RhScAs [#62]; PBEsol; density of states within about 0.4 eV of the Fermi level 0.605 states/eV per atom
AgPt12Mg3 [#123]; HSE12s; density of states within about 0.4 eV of the Fermi level 0.612 states/eV per atom
Ge4Si5C3 [P3m1], neutral C vacancy (site 2 of 3), 36-atom cell; HSE12s; density of states within about 0.4 eV of the Fermi level 0.196 states/eV per atom
In2Zn3Ge3N8 [#35]; r²SCAN; density of states within about 0.4 eV of the Fermi level 0.071 states/eV per atom
ZrTi2Al5 [C2/m], neutral Zr vacancy, 32-atom cell; HSE06; density of states within about 0.4 eV of the Fermi level 0.405 states/eV per atom
Sc4Sb3Se [Cmmm]; r²SCAN; density of states within about 0.4 eV of the Fermi level 0.331 states/eV per atom
Al2In6Ba [#123]; r²SCAN; density of states within about 0.4 eV of the Fermi level 0.498 states/eV per atom; highest zone-centre vibration of the computed cell 292.4 cm⁻¹
PdF3 [P321], Au substituting for Pd (site 1 of 2), 1 in 9; LDA; density of states within about 0.4 eV of the Fermi level 0.460 states/eV per atom
SrPtZn [P4/nmm]; HSE06; density of states within about 0.4 eV of the Fermi level 0.304 states/eV per atom
Sn2CuNi [#164], indium dopant on a tin site, 1-in-18 replacement; LDA; density of states within about 0.4 eV of the Fermi level 0.418 states/eV per atom
Zn2PtZr [#216], silver dopant on a zinc site (next to 4 Pt and 4 Zn), 1-in-16 replacement; PBEsol; density of states within about 0.4 eV of the Fermi level 0.438 states/eV per atom
SrSc2In3 [P4/mmm]; vdW-DF-cx; density of states within about 0.4 eV of the Fermi level 0.739 states/eV per atom